DFT results

r2SCAN+rVV10 run on hydroxylated α-cristobalite SiO2(101) (single silanols, 4.9 OH/nm²), band of the bend of OH bonded to Si (2 modes per cell) at the reacting site after the step O-H* + Si(nPr)Cl3 → O-SiCl3* + C3H8, cell area 1.6 nm² (remark: such values missed their lab check in r2SCAN+rVV10; the product may have lower forms; less sure, as it couples to atoms that were held) finished: lowest harmonic normal-mode frequency within the band = 852 cm⁻¹, harmonic vibrational frequency of the band's highest mode = 875 cm⁻¹, harmonic wavenumber for polarization perpendicular to the surface = 866 cm⁻¹, harmonic IR band position for light polarized parallel to the surface = 859 cm⁻¹
r2SCAN+rVV10 run on Si(100)-(2×1), with one NH2 and one H on each dimer, and every NH2 on the same side of the row, band of the wag of NH2 bonded to Si (mixed with the Si-N stretch of NH2 bonded to Si; 4 modes per cell), 1.2 nm² cell finished: lowest harmonic normal-mode frequency within the band = 528 cm⁻¹, harmonic vibrational frequency of the band's highest mode = 548 cm⁻¹